Calculated properties

formula	space group	system	method	remark	result	experiment
magnesium germanium arsenide	I-42d	-	PET-OMAD-S (machine-learned potential)	-	elastic constant C44 32.49 GPa; polycrystalline Poisson's ratio ν (Hill average) 0.305; longitudinal sound velocity vl (polycrystalline) 4.593 km s⁻¹; polycrystalline shear wave velocity 2.431 km s⁻¹; elastic-constant Debye temperature TD 278.0 K	-
Mo3WSi8	Immm	+1.5% biaxial strain in the (010) plane	r2SCAN	-	cell parameter a 4.603 Å; unit cell dimension b 7.778 Å; unit-cell edge length c 9.206 Å; mass per unit volume 7.017 g/cc; mean nearest-neighbour distance 2.575 Å; min. Si–1NN distance 2.556 Å	-
NiFeMn	I4mm	+2.25% [001] uniaxial strain	r2SCAN	not the ground state	density of states N(E) averaged over approximately EF ± 0.2 eV 0.582 states/eV per atom; average Fermi velocity 4.439 10⁵ m/s; spin polarization near the Fermi level -34.22 %; maximum atom-resolved spin moment 3.257 μB	-
SnCl3	P-31m	-	rev-vdW-DF2	-	calculated energy gap 0.00 eV	-
HfTiCO	R3m	-	LDA	-	calculated energy gap 0.00 eV	-
W3Se5S	-	sheet, +0.5% biaxial strain in its plane	HSE06@PBE	-	calculated energy gap 2.18 eV	-
Ag2GeO2	C2/c	ε = +3% along [001], all other strain components zero	PBE	-	calculated energy gap 1.32 eV	-
Ni2Al3	P4/mmm	-	PBE	-	average volume per atom 13.1 Å³/atom	-
Co5RhW2	Amm2	under biaxial strain of +1% in the (100) plane	PBEsol	-	distance from tungsten to the furthest atom in its first coordination sphere 2.678 Å; strain along the (100) plane normal -0.636 %	-
SiGe3	P-6m2	+1% [1-100] uniaxial strain	PBEsol	-	lowest Γ-point phonon frequency excluding acoustic modes (imaginary reported as negative) 48.73 cm^-1	-
Hf2ZrNb2N5	I4mm	-0.8% biaxial strain in the (100) plane	PET-MAD-S 1.6 (machine-learned potential)	-	average volume per atom 11.3 Å³/atom	-
SnRbCsI6	F-43m	-	PBE	-	average volume per atom 48.5 Å³/atom	-
sodium metasilicate	Cmc21	under biaxial strain of -2.4% in the (010) plane	GLLB-SC	-	average electron effective mass 0.54 m_e	-
zinc-blende gallium phosphide	-	-	vdW-DF2	-	calculated minimum direct band gap 0.809 eV	smallest direct gap = 2.9 eV (300 K)
Mo3WS3Se5	P3m1	under biaxial strain of +1.6% in the (0001) plane	PBE+D3(BJ)	-	orientationally averaged effective hole mass (harmonic average) 0.832 m_e; strain energy Es 6.886 meV per atom; average in-plane normal stress (+ tensile, − compressive) 3.714 GPa	-
In5Sb4As	Imm2	-	PBE	without LO-TO splitting	highest phonon wavenumber at q = 0 (without LO–TO splitting) 194 cm^-1	-